Computed values

compound & symmetry & method & result \\
\hline
ZrMgO3 (0001) surface & R-3 & r2SCAN meta-GGA & ionization potential 6.14 eV \\
Zr4BiTe3 (20-23) surface & P-6m2 & r²SCAN+D4 & surface energy 0.89 J/m² \\